Calculated properties

According to MS0, ordered ZnSi0.5Ge0.5PSb [P1, no. 1] (2 + 2 superlattice) (remark: doubtful: it includes the strain energy of another functional's geometry) has a formation energy from the elements of -0.08 eV/atom. According to MACE-MPA-0 (machine-learned potential), 2H delafossite silver aluminate has a formation energy from the elements of -2.09 eV/atom. According to LAK, CoNiInBi [Pmn21] (remark: doubtful: it includes the strain energy of another functional's geometry) has a formation energy from the elements of 0.39 eV/atom. At the DFT-HSE06 level, AuAgSr2Ba2O4F2 [C2/m, no. 12] (4 + 4 superlattice) shows a formation energy from the elements of -2.38 eV/atom. According to PET-OMAD-S (machine-learned potential), ordered Hf2Zr0.5Ti0.5N [Cmmm, no. 65] (2 + 2 superlattice) has a formation energy from the elements of -0.95 eV/atom. According to DFT-PBEsol, ordered Zn0.5Cd0.5S0.25Se0.25Te0.5 [C2, no. 5] (1 + 1 superlattice) has a formation energy from the elements of -0.50 eV/atom. At the DFT-HSE06 level, Nb5RuSiGe [P-4m2] (2 + 2 superlattice) shows a formation energy from the elements of -0.55 eV/atom. At the PET-OMat-S (machine-learned potential) level, Cu2TlInSe4 [P2221] (2 + 2 superlattice) shows a formation energy from the elements of -0.33 eV/atom. According to HSE06+D3(BJ), TiSnSe4 [C2/m] (remark: doubtful: it includes the strain energy of another functional's geometry) has a formation energy from the elements of -0.78 eV/atom. According to rVV10, niobium diarsenide [C2/m, no. 12] (remark: doubtful: it includes the strain energy of another functional's geometry) has a formation energy from the elements of -0.41 eV/atom. According to SOGGA11, ordered CoAlSi0.5Ge0.5 [P4/nmm, no. 129] (2 + 2 superlattice) has a formation energy from the elements of -0.45 eV/atom. According to DFT-HSE06, LaCl2I [P21/m, no. 11] has a formation energy from the elements of -2.37 eV/atom. According to DFT-r2SCAN, IrAgBa2S4 [C2/m, no. 12] (1 + 1 superlattice) has a formation energy from the elements of -1.21 eV/atom. At the DFT-PBEsol level, Pd2Zr2Hf2AgMg [P4mm, no. 99] (3 + 3 superlattice) shows a formation energy from the elements of -0.41 eV/atom. According to DFT (LDA), RhCuZr2 [Cmmm, no. 65] (1 + 1 superlattice) (remark: doubtful: it includes the strain energy of another functional's geometry) has a formation energy from the elements of -0.44 eV/atom. At the DFT-PBEsol level, Mg2Cd4S4TeSe [Cm] shows a formation energy from the elements of -0.78 eV/atom. According to TPSS, Hf2AuIn [I4/mmm] (remark: doubtful: it includes the strain energy of another functional's geometry) has a formation energy from the elements of -0.32 eV/atom. At the DFT-PBEsol level, In2CuAsS2 [I-4m2, no. 119] shows a formation energy from the elements of -0.38 eV/atom. At the DFT (LDA) level, InHSe [P-1, no. 2] (remark: doubtful: it includes the strain energy of another functional's geometry) shows a formation energy from the elements of -0.31 eV/atom. According to DFT-r2SCAN, Ag2AuS2 [I4/mmm, no. 139] has a formation energy from the elements of -0.11 eV/atom. According to OFR2, ordered Ba0.5Ca0.5Au3Ga [P4mm, no. 99] (1 + 1 superlattice) (remark: doubtful: it includes the strain energy of another functional's geometry) has a formation energy from the elements of -0.53 eV/atom. According to DFT-HSE06, AuAgKFrTe2 [P3m1, no. 156] (1 + 1 superlattice) has a formation energy from the elements of -0.74 eV/atom. At the AM05 level, A15 IrV3 (remark: doubtful: it includes the strain energy of another functional's geometry) shows a formation energy from the elements of -0.50 eV/atom. At the PET-OMat-S (machine-learned potential) level, HfFeIrGa [F-43m] shows a formation energy from the elements of -0.57 eV/atom.